DFT results

Ba5Bi5O13 (C2) by r2SCAN meta-GGA -> mass per unit volume 7.66 g/cc
Cr₂Li₃NpS₆ (C2/m) by r2SCAN meta-GGA -> calculated band gap Eg 0.62 eV
Al₄Ni₁₅Pt (P4/mmm) by r2SCAN meta-GGA -> avg. Bader vol. (Ni) 12.4 Å³, avg. Bader vol. (Pt) 16.2 Å³, avg. Bader vol. (Al) 5.0 Å³
Hg₂Sb₄Sr₃ (C2/m) by r2SCAN+rVV10 -> avg. Bader vol. (Sr) 20.3 Å³, avg. Bader vol. (Hg) 28.6 Å³, avg. Bader vol. (Sb) 40.0 Å³